DFT results

With HISS, we obtain for a neutral Mo antisite on the Nb site (site 2 of 2) in MoNb2ZrS8 in P3m1, trigonal (36-atom host supercell) (remark: doubtful) a net spin moment of the cell of 4.01 μB.
Calculations on a neutral interstitial Cu atom in Bi2AgRuO6 in R3, rhombohedral (30-atom host supercell) with r2SCAN+rVV10 yield a net spin moment of the cell of 8 μB and a largest spin moment on one atom of 1.560 μB.
With DFT (r2SCAN), we obtain for Ag at the Mg position in antifluorite Mg2Ge in Fm-3m, cubic (1 out of 16) (remark: doubtful: the moment doesn't fit the electron count, so bands are partly filled on this k-mesh) a net spin moment of the cell of 0.775 μB and a largest spin moment on one atom of 0.060 μB.
With r2SCAN+D3(BJ), we obtain for Te at the I position in CaSrNI in P6_3mc, hexagonal (1 out of 8) (remark: doubtful: the moment doesn't fit the electron count, so bands are partly filled on this k-mesh) a net spin moment of the cell of 0.778 μB and a largest spin moment on one atom of 0.292 μB.
With DFT (r2SCAN), we obtain for Cr at the In position (site 1 of 2) in bixbyite In2O3 (1 out of 16) a net spin moment of the cell of 3 μB and a largest spin moment on one atom of 2.634 μB.
With DFT (PBEsol), we obtain for Mn at the Ni position (site 1 of 2) in NiCsF3 in R3m, rhombohedral (1 out of 6) a net spin moment of the cell of 7 μB and a largest spin moment on one atom of 4.288 μB.
Calculations on N at the O position (next to 2 Mg) in Ac2MgO4 in I4/mmm, tetragonal (1 out of 20) with TASK yield a net spin moment of the cell of 0.998 μB and a largest spin moment on one atom of 0.570 μB.
Calculations on Hg at the Ga position (site 1 of 3) in Ga3InTe3Se in P3m1, trigonal (1 out of 12) with B3PW91 (remark: doubtful) yield a net spin moment of the cell of 0.500 μB and a largest spin moment on one atom of 0.051 μB.
With vdW-DF2, we obtain for Mn at the Ca position in Ga2Ca2O5 in Ima2, orthorhombic (1 out of 8) a net spin moment of the cell of 5 μB and a largest spin moment on one atom of 4.439 μB.
Calculations on Lu substituting for Hf (site 2 of 2) in Hf3N4 in C2/m (1 in 12) with N12 (remark: doubtful: the moment doesn't fit the electron count, so bands are partly filled on this k-mesh) yield a net spin moment of the cell of 0.624 μB and a largest spin moment on one atom of 0.063 μB.
With DFT (r2SCAN), we obtain for a neutral Zn vacancy (next to 4 S) in Zn3Mg2S4Se in Cm, monoclinic (30-atom host supercell) (remark: doubtful: the moment doesn't fit the electron count, so bands are partly filled on this k-mesh) a net spin moment of the cell of 1.667 μB and a largest spin moment on one atom of 0.310 μB.
Calculations on a neutral Sb vacancy (3-fold site) in a sheet of Sb2S3 (30-atom host supercell) with DFT (r2SCAN) yield a net spin moment of the cell of 1 μB and a largest spin moment on one atom of 0.189 μB.
Calculations on Cl at the S position in CuCsS in Cmcm, orthorhombic (1 out of 12) with r2SCAN+rVV10 yield a net spin moment of the cell of 1 μB and a largest spin moment on one atom of 0.128 μB.
With r2SCAN+rVV10, we obtain for vanadium at the As position (6-fold site) in alpha-As2Te3 (1 out of 12) a net spin moment of the cell of 2 μB and a largest spin moment on one atom of 2.080 μB.
With HSE06+D3(BJ), we obtain for a neutral Cu self-interstitial in CuI2O6 in P2_1/m, monoclinic (36-atom host supercell) a net spin moment of the cell of 3 μB.
Calculations on Pt at the Li position in FeLa2LiO6 in R-3, rhombohedral (1 out of 4) with r2SCAN+rVV10 (remark: not the ground state) yield a net spin moment of the cell of 15 μB and a largest spin moment on one atom of 3.188 μB.
Calculations on a neutral Zn vacancy (site 1 of 2) in Zn6CdMgO8 in P3m1, trigonal (32-atom host supercell) with DFT (r2SCAN) yield a net spin moment of the cell of 1.939 μB and a largest spin moment on one atom of 0.399 μB.
With hybrid DFT (HSE06), we obtain for a neutral As vacancy (site 4 of 8) in Al3GaAs4 in P3m1, trigonal (64-atom host supercell) (remark: doubtful) a net spin moment of the cell of 0.500 μB and a largest spin moment on one atom of 0.041 μB.
Calculations on Bi at the S position in chalcopyrite AlAgS2 (1 out of 16) with DFT (PBEsol) yield a net spin moment of the cell of 1 μB and a largest spin moment on one atom of 0.225 μB.
Calculations on Cl at the O position (next to 1 Mg and 2 Ni) in Ni3Mg2O8 in C2/m, monoclinic (1 out of 16) with r2SCAN+rVV10 yield a net spin moment of the cell of 1 μB and a largest spin moment on one atom of 0.442 μB.
Calculations on Nb substituting for Ge (6-fold site) in titanite-type CaGe2O5 in C2/c (1 in 8) with r2SCAN+rVV10 yield a net spin moment of the cell of 1 μB and a largest spin moment on one atom of 0.514 μB.
Calculations on Te at the Br position (site 1 of 2) in Cs4HBr3 in Cmmm, orthorhombic (doped with 16.7% tellurium) with DFT (LDA) yield a net spin moment of the cell of 1 μB and a largest spin moment on one atom of 0.481 μB.
With DFT (r2SCAN), we obtain for Co substituting for Cu (site 6 of 6) in Cu11Sb3 in Pm (1 in 22) (remark: doubtful) a net spin moment of the cell of 1.898 μB.
Calculations on a neutral Sc vacancy (site 2 of 4) in InSc4Y2N7 in Imm2, orthorhombic (28-atom host supercell) with optB86b-vdW (remark: doubtful) yield a net spin moment of the cell of 0.276 μB and a largest spin moment on one atom of 0.104 μB.
Calculations on a neutral In antisite on the P site (site 1 of 7) in Ga5In3P7As in Pmm2, orthorhombic (32-atom host supercell) with B3PW91 (remark: doubtful) yield a net spin moment of the cell of 0.000 μB.
Calculations on Sc substituting for Ca in CaCl2 in Pbcn (1 in 8) with DFT (LDA) yield a net spin moment of the cell of 1 μB and a largest spin moment on one atom of 0.784 μB.
Calculations on a neutral Sb vacancy in Pt6CrSb in P4/mmm, tetragonal (32-atom host supercell) with HISS (remark: doubtful) yield a net spin moment of the cell of 20.13 μB.
With DFT (LDA), we obtain for P at the S position (site 2 of 3) in TiZr2S6 in P-3m1, trigonal (1 out of 24) (remark: doubtful) a net spin moment of the cell of 0.000 μB and a largest spin moment on one atom of 0.000 μB.
Calculations on a neutral Sc vacancy (site 2 of 3) in InSc2N3 in Pmmm, orthorhombic (48-atom host supercell) with DFT (r2SCAN) (remark: doubtful: the moment doesn't fit the electron count, so bands are partly filled on this k-mesh) yield a net spin moment of the cell of 2.268 μB and a largest spin moment on one atom of 0.372 μB.
Calculations on a neutral Cr-on-Zr antisite (site 1 of 4) in Zr7CrN8 in R-3m (48-atom cell) with hybrid DFT (HSE06) yield a net spin moment of the cell of 9.202 μB and a largest spin moment on one atom of 2.558 μB.
Calculations on a neutral Ta vacancy in Li3TaO4 in C2/m (48-atom cell) with mBEEF yield a net spin moment of the cell of 5 μB and a largest spin moment on one atom of 0.892 μB.
Calculations on Na at the Sr position in PdSr2TeO6 in C2/m, monoclinic (1 out of 6) with B3LYP (remark: doubtful) yield a net spin moment of the cell of 0.500 μB and a largest spin moment on one atom of 0.100 μB.